{"compound": "GaAs", "space_group": "Cmc2₁, No. 36", "system": "neutral arsenic vacancy (V_As), under +1% of biaxial strain in the (10-10) plane, 32-atom cell", "method": "hybrid DFT (HSE06)", "remark": "doubtful", "total spin moment per cell [μ_B]": 0.250, "largest single-site spin moment (m_max) [μ_B]": 0.024}
{"compound": "NiPtK₄", "space_group": "R-3m, No. 166", "system": "(11-20)-oriented surface, 10.7 Å film", "method": "DFT (PBEsol)", "remark": "doubtful", "work function Φ [eV]": 2.15}
{"compound": "YbMg₂SbBi", "space_group": "P3m1, No. 156", "system": "potassium incorporated on the ytterbium sublattice (K_Yb), 25% K", "method": "DFT (PBE)", "cell parameter a [Å]": 4.732, "c [Å]": 7.788, "average distance from the dopant site to its 6 nearest neighbors [Å]": 3.402, "ΔV_atom/V_atom [%]": 2.938}
{"compound": "In₄CuAg", "space_group": "I422, No. 97", "system": "magnesium incorporated on the silver sublattice (Mg_Ag), 1 in 4", "method": "DFT (PBE)", "substitution energy E_sub [eV]": 0.03}
{"compound": "TiSi", "space_group": "Cmmm", "system": "(100) surface, 7.2 Å film", "method": "DFT (LDA)", "density of states N(E) averaged over approximately EF ± 0.2 eV [states/eV per atom]": 0.683}
{"compound": "GaLaMg", "space_group": "P31m, No. 157", "system": "neutral gallium vacancy (V_Ga) (next to 6 La and 3 Mg), 27-atom cell", "method": "DFT (PBEsol)", "average outward displacement of the defect's nearest neighbors [Å]": 0.025, "maximum host-atom displacement [Å]": 0.058}
{"compound": "TiTaAlC", "space_group": "P-3m1", "system": "Si substituting for Al, 1 in 8", "method": "DFT (PBEsol)", "density of states N(E) averaged over approximately EF ± 0.4 eV [states/eV per atom]": 0.324}
{"compound": "ordered CaSe₀.₅Te₀.₅", "space_group": "R-3m, No. 166", "method": "hybrid DFT (HSE06)", "computed bandgap energy [eV]": 2.42}
{"compound": "AlGa₂In₃As₆", "space_group": "P3m1, No. 156", "method": "DFT (PBEsol)", "cell parameter a [Å]": 4.159, "c [Å]": 20.43}
{"compound": "CsCl-type AuLu", "system": "(110)-oriented surface, 15.0 Å film", "method": "DFT (PBE)", "surface energy [J/m²]": 1.04}
{"compound": "β-Si3N4", "space_group": "P63/m", "system": "(0001) surface, 4.4 Å film", "method": "DFT (PBE)", "ionization potential [eV]": 5.84}
{"compound": "CdZn₂Mg₃O₆", "space_group": "P31m, No. 157", "method": "DFT (r2SCAN)", "computed smallest direct gap [eV]": 1.834}
{"compound": "Mn2FeCo5", "space_group": "C2/m", "method": "DFT (PBEsol)", "mass density [g cm⁻³]": 8.747, "⟨dNN⟩ [Å]": 2.416, "cell parameter a [Å]": 5.571, "unit-cell edge length b [Å]": 7.898, "c [Å]": 4.851, "conventional unit cell angle β [deg]": 125.0}
{"compound": "Pb₂SnCGe₂", "space_group": "I-4m2, No. 119", "system": "(100)-oriented surface, 4.2 Å film", "method": "DFT (PBEsol)", "remark": "doubtful", "work function Φ [eV]": 4.44}
{"compound": "PdPt₃Si₄", "space_group": "Pm, No. 6", "system": "neutral palladium vacancy (V_Pd), 32-atom cell", "method": "DFT (r2SCAN)", "average outward displacement of the defect's nearest neighbors [Å]": -0.105, "maximum host-atom displacement [Å]": 0.255}
{"compound": "ordered Ge₀.₅Si₀.₅O₂", "space_group": "P-42₁m, No. 113", "method": "DFT (PBEsol)", "volume [A^3/atom]": 8.7}
{"compound": "GeSc₂Te₄", "space_group": "I-4m2, No. 119", "system": "(100)-oriented surface, 11.7 Å film", "method": "CHGNet 0.3.0 (machine-learned potential)", "surface energy [J/m²]": 0.14}
{"compound": "η-Ta₂N₃", "system": "(001)-oriented surface, 8.1 Å film", "method": "DFT (PBEsol)", "⟨dNN⟩ [Å]": 1.976, "slab thickness between the outermost nuclei [Å]": 7.689, "shortest interatomic distance [Å]": 1.848}
{"compound": "Al₈Co₃", "space_group": "C2/m, No. 12", "system": "neutral aluminum vacancy (V_Al) (site 4 of 4), 33-atom cell, Co-rich", "method": "SevenNet-0 (machine-learned potential)", "formation energy [eV]": -0.87}
{"compound": "IrRu", "space_group": "P4/mmm, No. 123", "system": "(110)-oriented surface, 3.8 Å film", "method": "MACE-MPA-0 (machine-learned potential)", "surface energy [J/m²]": 2.76}
{"compound": "AlGa₃PAs₃", "space_group": "R3m, No. 160", "method": "HSE06@PBE", "computed max. energy gap near EF [eV]": 1.795, "computed E_LUMO − E_HOMO [eV]": 1.795}
{"compound": "CuHg3S4", "space_group": "Pmm2", "system": "Ga substituting for Hg (site 2 of 2), 8.33% Ga", "method": "PBE+D3(BJ)", "remark": "doubtful: the average over energy may be far from the value at the Fermi level itself, and can even change the other way", "density of states N(E) averaged over approximately EF ± 0.4 eV [states/eV per atom]": 0.314}
{"compound": "HgCd₂STe₂", "space_group": "Imm2, No. 44", "method": "PET-OMat-S+D3(BJ) (machine-learned potential)", "remark": "without LO-TO splitting", "top zone-centre optical mode [cm-1]": 237}
{"compound": "Mo₂W", "space_group": "Cmmm, No. 65", "system": "(010)-oriented surface, 6.6 Å film", "method": "DFT (LDA)", "work function Φ [eV]": 5.06}